With r²SCAN with half a core hole, we obtain for an O atom (neighbours Ga at 1.85 Å (which has 4 O), Zn at 2.05 Å (5 O), In at 2.16 Å (5 O), Zn at 2.23 Å (4 O)) in InGaZnO4 (amorphous) (sample 4, generated by quenching, no defect introduced, smeared by 1 eV, energy axis anchored to the peak position measured for ZnO) (remark: not checked against measurements; a learned potential made the glass) a maximum cross-section σ_max of the 1st of 2 O K-edge absorption peaks of 1.38 Mb and an oxygen K-edge photoabsorption cross section at peak 2 of 2 of 0.64 Mb.